Calculated properties

GGA-PBE run on NaGaZr2O6 [P4/mmm] finished: density of states within about 0.2 eV of the Fermi level = 0.491 states/eV per atom
r²SCAN run on Hf2TaS5Se [Cm], +1.5% (001) biaxial strain finished: density of states within about 0.2 eV of the Fermi level = 0.293 states/eV per atom
LDA run on 1T-TiSSe [P3m1] finished: density of states within about 0.2 eV of the Fermi level = 0.252 states/eV per atom, mean Fermi velocity = 3.560 10⁵ m/s
r²SCAN run on WNbTe4, nanosheet, ε_biax = +1% in plane finished: density of states within about 0.2 eV of the Fermi level = 0.394 states/eV per atom, energy relative to the unstrained cell = 2.289 meV/atom, mean in-plane stress, positive in tension = 1.009 N/m
GGA-PBEsol run on half-Heusler LuPtBi finished: density of states within about 0.2 eV of the Fermi level = 0.062 states/eV per atom
LAK run on RuCuAl [I4mm] finished: density of states within about 0.2 eV of the Fermi level = 0.958 states/eV per atom, mean Fermi velocity = 3.010 10⁵ m/s
r²SCAN run on TiTaGe2Si2 [F222] finished: density of states within about 0.2 eV of the Fermi level = 0.270 states/eV per atom
r²SCAN run on AuScZn2 [Fm-3m] finished: density of states within about 0.2 eV of the Fermi level = 0.300 states/eV per atom, mean Fermi velocity = 6.893 10⁵ m/s
AM05 run on Y3Ti3Al2C2 [P4mm] finished: density of states within about 0.2 eV of the Fermi level = 0.700 states/eV per atom
LDA run on WSnTe4 [P-6m2] finished: density of states within about 0.2 eV of the Fermi level = 0.370 states/eV per atom
LDA run on RuCoNiSi6 [I4mm], at 6 GPa finished: density of states within about 0.2 eV of the Fermi level = 0.346 states/eV per atom
PW91 run on Ta2Nb2CN3 [P-6m2] (remark: doubtful) finished: density of states within about 0.2 eV of the Fermi level = 0.379 states/eV per atom